{"compound": "V_O defect in the interface region of a-Al₂O₃ on a-InGa₃Zn₂O₈", "system": "1.2 Å into the amorphous Al2O3 from interface 2, at a site bonded to 3 Al", "method": "TASK", "remark": "one site in one model; shallow levels aren't counted; a nearby site is lower; a lower state of another sort isn't counted; a lower structure may be missing", "stable defect charge from VBM to CBM of amorphous InGa₃Zn₂O₈ [e]": 2}
{"compound": "missing O atom with Cl added, near the boundary of amorphous HfO₂ on amorphous InGa₃Zn₂O₈", "system": "0.2 Å into the amorphous HfO2 from interface 1", "method": "HISS", "remark": "one site in one model; shallow levels aren't counted", "stable defect charge from VBM to CBM of amorphous InGa₃Zn₂O₈ [e]": 1}